With rev-vdW-DF2//r2SCAN+rVV10, we obtain for the reaction Al(CH3)2* → AlCH3* + CH3(g) (desorption of a radical) at a surface As atom at the trench's edge on otherwise clean GaAs(001)-β2(2×4) surface (surface supercell of 2.55 nm²) (remark: not checked against measurements; includes a rearrangement of the surface; the surface rearranged as it relaxed) an E_des of 3.17 eV. With HSE06-D3(BJ)//r2SCAN+rVV10, we obtain for the reaction CH3* → CH3(g) (desorption of a radical) at a surface C atom on (111) surface of diamond covered with hydrogen except at the reaction site (co-adsorbed H on an adjacent C, slab supercell with 0.88 nm² surface area per side) (remark: not checked against measurements) an E_des of 3.68 eV. Calculations on the reaction SiH3* → SiH3(g) (desorption of a radical) at a surface C atom at a step's edge on otherwise H-passivated 4H-SiC(0001) surface with bilayer-high steps (co-adsorbed H on an adjacent C, slab supercell with 2.62 nm² surface area per side) with r2SCAN+rVV10 (remark: not checked against measurements) yield an E_des of 3.32 eV. With RPBE//r2SCAN+rVV10, we obtain for the reaction CH3* → CH3(g) (desorption of a radical) at a surface Al atom on AlAs (110) surface, otherwise clean (with a bare neighbouring As atom, 1.36 nm² surface cell) (remark: not checked against measurements) an E_des of 1.20 eV. Calculations on the reaction CH3* → CH3(g) (desorption of a radical) at a surface Ga atom on H-terminated GaN(0001) apart from the reaction site (H adatoms at 0.75 per surface atom, one of them on an adjacent Ga, 1.05 nm² cell) with RPBE//r2SCAN+rVV10 (remark: not checked against measurements) yield an E_des of 2.87 eV. With RPBE//r2SCAN+rVV10, we obtain for the reaction Cl* → Cl(g) (desorption of a radical) at a surface Si atom at a step's edge on otherwise H-passivated 4H-SiC(000-1) surface with bilayer-high steps (co-adsorbed H on an adjacent Si, slab supercell with 2.62 nm² surface area per side) (remark: not checked against measurements) an E_des of 4.25 eV. With r2SCAN+rVV10, we obtain for the reaction CH3* → CH3(g) (desorption of a radical) at a surface In atom on otherwise clean InP(110) (a neighbouring P bears nothing, 1.47 nm² cell) (remark: not checked against measurements) an E_des of 1.00 eV.